| Formula | Space group | Case | Functional | Result |
|---|---|---|---|---|
| In3NP2 | No. 44 | - | DFT (PBEsol) | calculated E_gap 0.00 eV |
| HfZrTiSiO8 | I-4 | - | MACE-MPA-0 (machine-learned potential) | single-crystal elastic constant C11 331.7 GPa; single-crystal elastic constant C12 205.7 GPa; single-crystal elastic constant C13 122.5 GPa; single-crystal elastic constant C33 266.4 GPa; single-crystal elastic constant C44 22.49 GPa; maximum phonon frequency at Γ (simulation cell) 790.5 1/cm |
| La7YCo3 | No. 143 | - | HSE06 hybrid DFT | density of states within about 0.4 eV of the Fermi energy 0.900 states/eV per atom |
| Y2Sb | P4/nmm | (100) surface, 8.8 Å film | HSE06 hybrid DFT | calculated E_gap 0.00 eV |
| NbW4S8Se2 | No. 8 | sheet, 1-layer-thick film | HSE06 hybrid DFT | density of states within about 0.2 eV of the Fermi energy 0.172 states/eV per atom |
| MgGa2GeN4 | I-42m | (100) surface, 11.4 Å film | vdW-DF-cx | ionisation energy 6.00 eV |
| Pb6SSe4Te | P1 | - | HSE06 hybrid DFT | calculated largest energy gap near the Fermi level 0.698 eV; calculated E_LUMO − E_HOMO 0.698 eV |
| Ga3N2P | P3m1 | (11-20) surface, 10.2 Å film | DFT (PBEsol) | ionisation energy 4.67 eV |
| CrFe4Ir | No. 216 | cobalt dopant on an iridium site (Co_Ir), sublattice concentration 1/4 | r2SCAN meta-GGA | ΔE_sub 0.81 eV |
| Sn2GeSi9 | Pmm2 | P substituting for Si (site 4 of 9), 1 in 36 | PET-OMAD-S (machine-learned potential) | ΔE_sub 0.22 eV |
| AgF (argentous fluoride) | No. 194 | (10-10) surface, 7.9 Å thick | r2SCAN+SOC | ionisation energy 5.31 eV |
| VRh2Ga | No. 139 | - | DFT-LDA | density of states within about 0.2 eV of the Fermi energy 1.002 states/eV per atom; Fermi velocity averaged over the Fermi surface 2.324 10⁵ m/s; largest atomic spin magnetic moment 0.000 μB |